Simulation summary

* FeCo10Ni intermetallic [Pmm2], at 5 GPa: HSE06 (remark: doubtful: the cell isn't fully relaxed) calculated band gap 0.0 eV
* Y2CoMnCSi2 [Cm], -3% uniaxial strain along [001], other dimensions held: PBEsol calculated band gap 0.0 eV
* Li5PTe [P4/mmm]: r2SCAN0 calculated band gap 2.7 eV
* Cs6BiSbS6 [R3m]: HSE06 calculated band gap 3.0 eV
* ditantalum boride [I4/mcm], +3% uniaxial strain along [100]: HSE06 calculated band gap 0.0 eV; vs measured: unstrained Ta2B (C16 (Al2Cu type), I4/mcm): band gap 0 eV (a metal, no gap)
* Y3Co7Ru2 intermetallic [R-3m]: r²SCAN calculated band gap 0.0 eV
* Ag2AlBSe4 [I-4]: PBE0 calculated band gap 3.0 eV
* RhCu2Al3 intermetallic [P-3m1]: WC calculated band gap 0.0 eV
* Cu2HgAl2S5 [Cc]: revPBE0 calculated band gap 2.1 eV
* Al3Ga3S6TeSe2 [Cm]: TASK calculated band gap 1.7 eV
* zirconium palladium selenide (Zr6PdSe2) [P-62m], at 10 GPa: r²SCAN calculated band gap 0.0 eV
* PdNi3B2 [Fmm2]: HSE06 calculated band gap 0.0 eV
* Cu2SrSnSe4 [I-42m], at 4 GPa: TPSSh (remark: doubtful) calculated band gap 0.2 eV
* GeAs2Te4 [R-3m], +1% biaxial strain in the (0001) plane: HSE06 calculated band gap 0.4 eV
* CaMnF6 [R-3]: WC calculated band gap 2.4 eV
* Mg2LaRh intermetallic [Cmcm]: OFR2 calculated band gap 0.0 eV
* Sc3GeN [Pm-3m], at 3 GPa: HSE06 calculated band gap 0.0 eV
* Mo3SSe5 [Cm], +1.5% biaxial strain in the (001) plane, other dimensions held: HSE06+D3(BJ) calculated band gap 1.4 eV
* MnFe5PtPd intermetallic [Amm2]: GAM (remark: doubtful: it relaxed to a cell whose proportions differ from the given one's by over 8%) calculated band gap 0.0 eV
* ordered BeS0.5Se0.5 [I-42d], -2% biaxial strain in the (100) plane: TASK calculated band gap 3.8 eV
* Sr4RhAg3 intermetallic [R-3m]: mBEEF calculated band gap 0.0 eV
* FePd7 intermetallic [I4/mmm]: HSEsol calculated band gap 0.0 eV
* CdSc2CSn [P4/mmm]: BEEF-vdW calculated band gap 0.0 eV
* C4H6Cl10Ge4 [P-1]: RS-DDH calculated band gap 6.9 eV